DFT results

| compound | space group | system | theory | remark | result |
|---|---|---|---|---|---|
| Al<sub>3</sub>GaPNAs<sub>2</sub> | Cm, no. 8 | - | DFT-HSE06 | - | largest normal-mode wavenumber at the simulation cell's Brillouin-zone center 545.4 1/cm; GaAl<sub>3</sub>N<sub>2</sub>As<sub>2</sub>–GaAl<sub>3</sub>P<sub>2</sub>As<sub>2</sub> mixing energy (Cmm2 endmembers as reference) 26.63 meV per atom |
| SeS<sub>3</sub> | P1, no. 1 | - | DFT (LDA) | - | largest normal-mode wavenumber at the simulation cell's Brillouin-zone center 549.4 1/cm |
| Pb<sub>2</sub>Cs<sub>2</sub>O<sub>3</sub> | I2<sub>1</sub>3, no. 199 | - | DFT-r2SCAN | - | largest normal-mode wavenumber at the simulation cell's Brillouin-zone center 588.9 1/cm |
| ordered Ta<sub>0.5</sub>Nb<sub>0.5</sub>CoSi | P-4m2, no. 115 | - | DFT-HSE06 | - | largest normal-mode wavenumber at the simulation cell's Brillouin-zone center 393.1 1/cm; NbCoSi–TaCoSi mixing energy (F-43m endmembers as reference) -0.337 meV per atom |
| ordered Al<sub>0.25</sub>In<sub>0.25</sub>Ga<sub>0.5</sub>P<sub>0.75</sub>As<sub>0.25</sub> | Cm, no. 8 | - | GAM | - | largest normal-mode wavenumber at the simulation cell's Brillouin-zone center 417.1 1/cm; In<sub>2</sub>Ga<sub>2</sub>P<sub>3</sub>As–Al<sub>2</sub>Ga<sub>2</sub>P<sub>3</sub>As mixing energy (Fmm2 endmembers as reference) -0.285 meV per atom |
| Ca4BiSeSI | I-4m2 | - | DFT-r2SCAN | - | largest normal-mode wavenumber at the simulation cell's Brillouin-zone center 220.0 1/cm |
| Y2Ag2Sn | P2/m | - | SevenNet-0 (machine-learned potential) | doubtful: it relaxed to a cell whose proportions differ from the given one's by over 8% | largest normal-mode wavenumber at the simulation cell's Brillouin-zone center 163.4 1/cm |
| Ta3NbN4O4 | P1 | - | DFT-r2SCAN | - | largest normal-mode wavenumber at the simulation cell's Brillouin-zone center 837.0 1/cm; TaNO–NbNO mixing energy (P21/c endmembers as reference) -0.018 meV per atom |
| Al<sub>6</sub>Mn<sub>3</sub>V<sub>2</sub>Nb | Imm2, no. 44 | - | DFT-r2SCAN | - | largest normal-mode wavenumber at the simulation cell's Brillouin-zone center 449.9 1/cm; VMnAl<sub>2</sub>–NbMnAl<sub>2</sub> mixing energy (F-43m endmembers as reference) 5.121 meV per atom |
| PbHgSe<sub>2</sub> | P-4m2, no. 115 | - | GAM | - | largest normal-mode wavenumber at the simulation cell's Brillouin-zone center 132.5 1/cm; HgSe–PbSe mixing energy (F-43m endmembers as reference) 31.17 meV per atom |
| PbSrBa<sub>2</sub>S<sub>4</sub> | P2/m, no. 10 | - | DFT-r2SCAN | - | largest normal-mode wavenumber at the simulation cell's Brillouin-zone center 237.1 1/cm |
| AgCu<sub>3</sub>Si<sub>2</sub>Se<sub>6</sub> | P1, no. 1 | - | DFT-HSE06 | - | largest normal-mode wavenumber at the simulation cell's Brillouin-zone center 458.3 1/cm; Cu<sub>2</sub>SiSe<sub>3</sub>–Ag<sub>2</sub>SiSe<sub>3</sub> mixing energy (Cmc21 endmembers as reference) 6.112 meV per atom |
| tetragonal SrSnO3 | I4/mcm | - | MACE-MPA-0 (machine-learned potential) | - | largest normal-mode wavenumber at the simulation cell's Brillouin-zone center 714.1 1/cm |
| Pb<sub>3</sub>BaF<sub>8</sub> | Pm-3m, no. 221 | - | DFT-HSE06 | - | largest normal-mode wavenumber at the simulation cell's Brillouin-zone center 328.9 1/cm |
| Al<sub>4</sub>Se<sub>3</sub>SH<sub>4</sub> | P1, no. 1 | - | rVV10 | doubtful: the cell may not be fully relaxed | largest normal-mode wavenumber at the simulation cell's Brillouin-zone center 4275 1/cm |
| WSr<sub>2</sub>O<sub>5</sub> | C2/c, no. 15 | -2.4% isotropic strain within the (001) plane | DFT-r2SCAN | - | largest normal-mode wavenumber at the simulation cell's Brillouin-zone center 872.1 1/cm; ΔE vs. the undeformed cell 9.578 meV per atom; average in-plane normal stress (+ tensile, − compressive) -4.556 GPa |
| GaYTe<sub>3</sub> | Cmc2<sub>1</sub>, no. 36 | - | PET-MAD-S 1.6+D3(BJ) (machine-learned potential) | - | largest normal-mode wavenumber at the simulation cell's Brillouin-zone center 222.1 1/cm |
| SnNi<sub>2</sub>MnN | P4/mmm, no. 123 | - | SevenNet-l3i5 (machine-learned potential) | - | largest normal-mode wavenumber at the simulation cell's Brillouin-zone center 353.7 1/cm |
| InCr<sub>2</sub>B<sub>2</sub> | Cmmm, no. 65 | - | SevenNet-l3i5 (machine-learned potential) | - | largest normal-mode wavenumber at the simulation cell's Brillouin-zone center 961.4 1/cm |
| ZrLiNO | Pmmn, no. 59 | - | DFT-PBEsol | - | largest normal-mode wavenumber at the simulation cell's Brillouin-zone center 593.1 1/cm |
| Cs2CdSeS | Ima2 | - | LC-ωPBE+SOC | - | largest normal-mode wavenumber at the simulation cell's Brillouin-zone center 265.3 1/cm; Cs<sub>2</sub>CdS<sub>2</sub>–Cs<sub>2</sub>CdSe<sub>2</sub> mixing energy (Ibam endmembers as reference) 3.230 meV per atom |
| SnAlNaTe<sub>4</sub> | I-4, no. 82 | - | DFT-r2SCAN | - | largest normal-mode wavenumber at the simulation cell's Brillouin-zone center 325.5 1/cm |
| Mg2CdHgS2Se2 | Pmm2 | - | DFT-HSE06 | - | largest normal-mode wavenumber at the simulation cell's Brillouin-zone center 331.2 1/cm; Cd<sub>3</sub>HgS<sub>2</sub>Se<sub>2</sub>–Mg<sub>3</sub>HgS<sub>2</sub>Se<sub>2</sub> mixing energy (Pmm2 endmembers as reference) 0.496 meV per atom |
| Ba4PI2Br3 | Cm | - | DFT-r2SCAN | - | largest normal-mode wavenumber at the simulation cell's Brillouin-zone center 199.7 1/cm |